Calculated properties

According to SevenNet-0 (machine-learned potential), Sn incorporated on the Ta sublattice (Sn<sub>Ta</sub>) (site 1 of 2) in NbTaC (P2/m) (1 in 8) has a ΔE<sub>sub</sub> of 2.83 eV. At the LDA level, Si substituting for Ga (site 2 of 3) in GaAlSb2 (Pm) (1 in 6) (remark: doubtful: it includes the strain energy of another functional's geometry) shows a ΔE<sub>sub</sub> of 1.22 eV. At the rev-vdW-DF2 level, Li incorporated on the Cd sublattice (Li<sub>Cd</sub>) in CdGe<sub>2</sub>SiTe<sub>5</sub> (P3m1) (1 in 4) shows a ΔE<sub>sub</sub> of -0.64 eV. At the PBE+D3(BJ) level, S incorporated on the Te sublattice (S<sub>Te</sub>) (site 2 of 3) in As<sub>2</sub>Te<sub>3</sub> (C2/m) (1 in 18) (remark: doubtful) shows a ΔE<sub>sub</sub> of -0.28 eV. According to r2SCAN+D4, P substituting for Se (site 1 of 3) in InGa3Se3S (P3m1) (1 in 12) has a ΔE<sub>sub</sub> of 1.59 eV. According to GGA-PBE, W incorporated on the Zr sublattice (W<sub>Zr</sub>) in ordered Hf<sub>0.5</sub>Zr<sub>0.5</sub>N (P-1) (1 in 8) has a ΔE<sub>sub</sub> of 3.73 eV. According to PET-OMAD-S (machine-learned potential), In incorporated on the Ir sublattice (In<sub>Ir</sub>) in rutile IrO<sub>2</sub> (1 in 8) has a ΔE<sub>sub</sub> of -1.04 eV. At the GGA-PBEsol level, Al incorporated on the Zn sublattice (Al<sub>Zn</sub>) (site 4 of 4) in Zn<sub>3</sub>S<sub>2</sub>Se (R3) (1 in 12) shows a ΔE<sub>sub</sub> of 1.11 eV.